At the linear response in r²SCAN level, rhombohedral Zr2CN [R-3m, No. 166] shows an electron-phonon coupling λ of 0.49.
At the strained cells' levels (r²SCAN, without spin-orbit coupling) level, rhombohedral Zn2TeSe [R3m, No. 160] shows an electrons' deformation potential of 4.9 eV.
At the HSE06 with spin-orbit coupling, on the junction's k-mesh level, orthorhombic potassium nickel phosphide (K2NiP2) [Cmcm, No. 63] (plane: (0 0 1), donors: 5, acceptors: 5, bias: 0.3, permittivity: 3.2) shows a computed band gap of the junction's crystal, with spin-orbit coupling of 1.91 eV.
According to the Bethe-Salpeter equation for an X-ray absorption spectrum (on r²SCAN's bands), β-silicon nitride [P63/m, No. 176] (element: N, site: N1) (remark: at one of N's 2 sites) has a cross-section at the first peak of the N K edge by the Bethe-Salpeter equation of 2.83 Mb.
According to HSE06, rhombohedral Bi2GeS4 [R3m, No. 160] has a computed least direct gap of 0.65 eV.
At the r²SCAN with independent particles and HSE06's gap level, tetragonal Y3Ge6N11 [P4bm, No. 100] shows a Abbe number of 26.0, a spread of the onset of absorption between polarisations of 0.08 eV, an electronic permittivity by independent particles of 4.98, a limiting solar efficiency of a film 500 nm thick of 0.0 % and an absorption coefficient at 589 nm of 0.00 per μm.
According to r²SCAN, the (0001) facet of hexagonal terbium zirconium boride (TbZrB4) [P6/mmm, No. 191] has a work function of 3.01 eV.
According to Meep, on r²SCAN+U with the gap of HSE06, SrV2O5 [Pmmn] has a wire-grid extinction ratio at 193 nm of 16.8 dB and a wire-grid transmittance at 193 nm of 28 %.
According to strained cells' levels (r²SCAN, without spin-orbit coupling), orthorhombic Ag2SiTe2Se [Cmc21, No. 36] (temperature: 300, bands: hse06, carriers: holes, doping: 19) has a holes' deformation potential of 2.6 eV.
At the PBEsol level, tetragonal Pd-Pt compound Pd3Pt2 [I4/mmm, No. 139] shows a net magnetic moment of 0.00 μB per atom.
At the r²SCAN+rVV10 level, the (0001) facet of trigonal Fe-Co-Al compound FeCo3Al2 [P-3m1, No. 164] shows a surface energy of 2.81 J/m².
According to HSE06, double perovskite Ba2LuSbO6 has a lattice thermal conductivity along a at 300 K by the Boltzmann equation in HSE06 of 4.82 W/(m K), a lattice thermal conductivity along b at 300 K by the Boltzmann equation in HSE06 of 4.82 W/(m K), a lattice thermal conductivity along c at 300 K by the Boltzmann equation in HSE06 of 4.82 W/(m K), a free path beyond which half of the heat is carried at 300 K by the Boltzmann equation in HSE06 of 9.2 nm, a mean lattice thermal conductivity with one isotope of each element at 300 K by the Boltzmann equation in HSE06 of 4.83 W/(m K) and a share of the heat-carrying phonons' scattering that is by four-phonon collisions at 300 K by the Boltzmann equation in HSE06 of 20.0 %.